low-density a-InGaZnO4 (ρ = 4.75 g/cm³), O atom (bonded to 2 In and 1 Ga at 1.81 to 2.31 Å), quenched sample no. 6, free of defects
functional: LAK on r²SCAN geometries
remark: such values missed their lab check; a learned potential made the glass
oxygen-17 quadrupolar coupling C_Q: -4.09 MHz

amorphous In-Ga-Zn oxide (In:Ga:Zn = 1:1:4), O atom (bonded to 1 In and 3 Zn; 2.73 Å from the defect) at interstitial H (charge -1; as H on metal; nearest metals Ga at 1.6 Å, In at 2.2 Å, Zn at 2.5 Å, In at 3.4 Å and Ga at 3.5 Å)
functional: HSE06 on r²SCAN geometries
remark: such values missed their lab check; a learned potential made the glass; usually not the lowest form at this charge; includes a lasting rearrangement of the glass
oxygen-17 quadrupolar coupling C_Q: -2.19 MHz

amorphous phase of In-Ga-Zn-O with 10:1:1 cation stoichiometry, O atom (bonded to 3 In and 1 Zn; to 2 In and 1 Zn without the defect; 2.46 Å from the defect) at interstitial H (charge -1; as H on metal; nearest metals In at 1.9 Å, In at 2.0 Å, Ga at 2.8 Å, Ga at 3.0 Å and In at 3.1 Å)
functional: LAK on r²SCAN geometries
remark: such values missed their lab check; a learned potential made the glass; usually not the lowest form at this charge
oxygen-17 quadrupolar coupling C_Q: -3.20 MHz

amorphous phase of In-Ga-Zn-O with 4:2:3 cation stoichiometry, O atom (bonded to 1 In, 1 Ga and 1 Zn at 1.85 to 2.14 Å), quenched sample no. 4, free of defects
functional: DFT (r2SCAN)
remark: such values missed their lab check; a learned potential made the glass
oxygen-17 quadrupolar coupling C_Q: 5.05 MHz
electric-field-gradient (EFG) asymmetry η: 0.65